magnesia (space group Fm-3m), Ga replacing Mg, charge 0, spin 1/2, about Oh symmetry, nucleus: Mg with 6 O at 2.10 to 2.11 Å, 5.16 Å from the atom with the most spin, mean of 24 alike | PBEsol on HSE06 geometries (remark: this charge is never the stable one; the isotropic part lacks core polarization) | isotropic ²⁵Mg hyperfine coupling a: -1.22 MHz | axial ²⁵Mg hyperfine coupling b (A∥ = a + 2b): -0.03 MHz
4H-SiC (space group P63mc), Mg on Si's site next to interstitial F, 4H polytype, charge +1, spin 1, on the quasi-cubic site of Si, about Cs symmetry, nucleus: Mg with 1 F at 1.78 Å, 4 C at 2.03 to 2.23 Å and 3 Si at 2.55 to 2.58 Å, part of the defect, 2.12 Å from the atom with the most spin | r2SCAN on HSE06 geometries (remark: the isotropic part lacks core polarization) | isotropic ²⁵Mg hyperfine coupling a: 2.99 MHz | axial ²⁵Mg hyperfine coupling b (A∥ = a + 2b): 1.66 MHz